{"compound": "Al3 Au1 Hf2", "space_group": "R3̄m, no. 166", "system": "(112̄0) biaxial strain, ε = -1.2%", "method": "PBEsol", "average DOS within approximately ±0.2 eV of the Fermi level [states/eV per atom]": 0.674}
{"compound": "Sn9C", "space_group": "Cm", "method": "PBE", "average DOS within approximately ±0.2 eV of the Fermi level [states/eV per atom]": 0.161}
{"compound": "indium monoantimonide", "space_group": "P4/mmm, no. 123", "method": "PBEsol", "average DOS within approximately ±0.2 eV of the Fermi level [states/eV per atom]": 0.552}
{"compound": "bcc elemental barium", "method": "SCAN", "average DOS within approximately ±0.2 eV of the Fermi level [states/eV per atom]": 1.221, "average vF [10⁵ m/s]": 3.906, "Voigt–Reuss–Hill shear modulus [GPa]": 5.86, "aggregate Young's modulus Y (VRH) [GPa]": 14.27, "C11 [GPa]": 12.34, "C12 [GPa]": 6.48, "experiment": "shear modulus 4.86 GPa (A2, 298 K), Young's modulus 12.8 GPa (bcc), C11 12.6 GPa (single crystal), C12 8 GPa (single crystal)"}
{"compound": "double perovskite La₂CrFeO₆", "space_group": "R3̄, no. 148", "method": "PBE", "remark": "not the ground state", "average DOS within approximately ±0.2 eV of the Fermi level [states/eV per atom]": 0.620, "spin polarisation near the Fermi level [%]": 11.29, "maximum local spin moment [Bohr magnetons]": 3.840}
{"compound": "Co1 Ni1 V6", "space_group": "Pm3̄, no. 200", "method": "PBE", "average DOS within approximately ±0.2 eV of the Fermi level [states/eV per atom]": 1.055}
{"compound": "Be1 Ga1 Pt2", "space_group": "Fm3̄m, no. 225", "method": "WC", "average DOS within approximately ±0.2 eV of the Fermi level [states/eV per atom]": 0.456, "average vF [10⁵ m/s]": 7.300}
{"compound": "S1 Se3 Ta1 W1", "space_group": "P3m1, no. 156", "system": "(0001) biaxial strain, ε = -0.75%", "method": "optB88-vdW", "average DOS within approximately ±0.2 eV of the Fermi level [states/eV per atom]": 0.435, "strain energy [meV atom⁻¹]": 1.708, "direction-averaged in-plane stress σip (positive for tension) [GPa]": -1.721}
{"compound": "AuAg3In2", "space_group": "P-6m2", "system": "+2.4% biaxial strain in the (0001) plane", "method": "PBEsol", "average DOS within approximately ±0.2 eV of the Fermi level [states/eV per atom]": 0.222, "strain energy [meV atom⁻¹]": 13.54, "direction-averaged in-plane stress σip (positive for tension) [GPa]": 4.822}
{"compound": "Bi1 Si2 Sr1", "space_group": "P4/mmm, no. 123", "system": "under 0.5 GPa", "method": "PBE+SOC", "average DOS within approximately ±0.2 eV of the Fermi level [states/eV per atom]": 0.600}
{"compound": "Re1 S2 Se2 Ta1", "space_group": "P6̄m2, no. 187", "method": "PBE+D3(BJ)", "average DOS within approximately ±0.2 eV of the Fermi level [states/eV per atom]": 0.682, "spin polarisation near the Fermi level [%]": 20.83, "maximum local spin moment [Bohr magnetons]": 0.320}
{"compound": "Fe1 Ni2 Rh1", "space_group": "F4̄3m, no. 216", "method": "PBEsol", "average DOS within approximately ±0.2 eV of the Fermi level [states/eV per atom]": 1.327, "average vF [10⁵ m/s]": 1.750, "maximum local spin moment [Bohr magnetons]": 2.917}
{"compound": "Pb3 Si1", "space_group": "R3m, no. 160", "method": "PBE", "average DOS within approximately ±0.2 eV of the Fermi level [states/eV per atom]": 0.297, "average vF [10⁵ m/s]": 5.559}
{"compound": "Co1 Ni4 Pd1 Pt2", "space_group": "Pmmm, no. 47", "method": "TPSS", "average DOS within approximately ±0.2 eV of the Fermi level [states/eV per atom]": 1.281, "spin polarisation near the Fermi level [%]": -64.93, "maximum local spin moment [Bohr magnetons]": 1.904}
{"compound": "ordered InP₀.₅Sb₀.₅", "space_group": "R3m, no. 160", "method": "PBEsol", "remark": "doubtful", "average DOS within approximately ±0.2 eV of the Fermi level [states/eV per atom]": 0.045}
{"compound": "Co2 Cu2 Ni1", "space_group": "Imm2, no. 44", "system": "(010) biaxial strain, ε = +1%", "method": "PBEsol", "average DOS within approximately ±0.2 eV of the Fermi level [states/eV per atom]": 1.091, "spin polarisation near the Fermi level [%]": -69.17, "maximum local spin moment [Bohr magnetons]": 1.627, "strain energy [meV atom⁻¹]": 1.426, "direction-averaged in-plane stress σip (positive for tension) [GPa]": 2.148}
{"compound": "Bi1 Nb1 O6 Sr2", "space_group": "P4/mmm, no. 123", "system": "at the lattice parameters of Sr₂InNbO₆", "method": "PBEsol", "average DOS within approximately ±0.2 eV of the Fermi level [states/eV per atom]": 0.229}
{"compound": "Cr1 S4 Ta1", "space_group": "P6̄m2, no. 187", "system": "under 0.5 GPa", "method": "LDA", "average DOS within approximately ±0.2 eV of the Fermi level [states/eV per atom]": 0.431}
{"compound": "SnH4", "space_group": "Cmcm", "method": "RPBE", "average DOS within approximately ±0.2 eV of the Fermi level [states/eV per atom]": 0.141}
{"compound": "CuInO2", "space_group": "P3m1", "system": "+3% uniaxial strain along [0001], other dimensions held", "method": "PBEsol", "average DOS within approximately ±0.2 eV of the Fermi level [states/eV per atom]": 0.440, "average vF [10⁵ m/s]": 1.902, "strain energy [meV atom⁻¹]": 3.295, "longitudinal stress in uniaxial tension (+) or compression (−) [GPa]": 3.160}
{"compound": "Ge1 Pd1 Ti1", "space_group": "P6̄2m, no. 189", "system": "-3% axial strain in the [112̄0] direction", "method": "PBE", "average DOS within approximately ±0.2 eV of the Fermi level [states/eV per atom]": 0.511}
{"compound": "Co2 Fe3 Ni1", "space_group": "P4/mmm, no. 123", "system": "sheared by +5.4% between the [100] and [001] axes", "method": "r2SCAN", "average DOS within approximately ±0.2 eV of the Fermi level [states/eV per atom]": 0.825, "spin polarisation near the Fermi level [%]": -67.40, "maximum local spin moment [Bohr magnetons]": 3.055, "strain energy [meV atom⁻¹]": 13.43, "shear stress τ [GPa]": 6.963}
{"compound": "platinum", "space_group": "Fm3̄m, no. 225", "system": "under 15 GPa", "method": "LDA+SOC", "average DOS within approximately ±0.2 eV of the Fermi level [states/eV per atom]": 1.535, "average vF [10⁵ m/s]": 4.210}
{"compound": "Pt1 Si2 Ti1", "space_group": "Pmmm, no. 47", "method": "PBEsol", "average DOS within approximately ±0.2 eV of the Fermi level [states/eV per atom]": 0.544, "average vF [10⁵ m/s]": 4.599, "Voigt–Reuss–Hill shear modulus [GPa]": 43.26, "aggregate Young's modulus Y (VRH) [GPa]": 120.0, "VRH Poisson's ratio": 0.387, "polycrystalline longitudinal sound velocity [km/s]": 5.134}
{"compound": "W2IrPt", "space_group": "Pmm2", "method": "PBEsol", "average DOS within approximately ±0.2 eV of the Fermi level [states/eV per atom]": 0.472, "average vF [10⁵ m/s]": 5.366, "Voigt–Reuss–Hill shear modulus [GPa]": 196.8, "aggregate Young's modulus Y (VRH) [GPa]": 497.1, "VRH Poisson's ratio": 0.263, "polycrystalline longitudinal sound velocity [km/s]": 5.389}
{"compound": "BaNi2P2", "space_group": "I4/mmm", "system": "-1% biaxial strain in the (001) plane", "method": "PBEsol+SOC", "average DOS within approximately ±0.2 eV of the Fermi level [states/eV per atom]": 0.749}
{"compound": "arsenic monoselenide", "space_group": "Fm3̄m, no. 225", "method": "MS2", "remark": "doubtful", "average DOS within approximately ±0.2 eV of the Fermi level [states/eV per atom]": 0.641, "average vF [10⁵ m/s]": 12.77}
{"compound": "Ge1 Ir3 Ni1 Si3", "space_group": "Pm, no. 6", "method": "LDA", "average DOS within approximately ±0.2 eV of the Fermi level [states/eV per atom]": 0.262}
{"compound": "alpha-SnO", "space_group": "P4/nmm", "method": "LDA", "average DOS within approximately ±0.2 eV of the Fermi level [states/eV per atom]": 0.050, "Voigt–Reuss–Hill shear modulus [GPa]": 28.64, "aggregate Young's modulus Y (VRH) [GPa]": 70.71, "C11 [GPa]": 101.2, "C12 [GPa]": 84.90}
{"compound": "Hf1 Mo2 Sc1 W2", "space_group": "Imm2, no. 44", "method": "LDA", "average DOS within approximately ±0.2 eV of the Fermi level [states/eV per atom]": 0.691}
{"compound": "RhNi2Cu", "space_group": "Cmmm", "method": "PBEsol", "average DOS within approximately ±0.2 eV of the Fermi level [states/eV per atom]": 1.493, "average vF [10⁵ m/s]": 2.400, "maximum local spin moment [Bohr magnetons]": 0.182}
{"compound": "TaVSe5", "space_group": "I4mm", "system": "at 4 GPa", "method": "PBEsol", "average DOS within approximately ±0.2 eV of the Fermi level [states/eV per atom]": 0.612}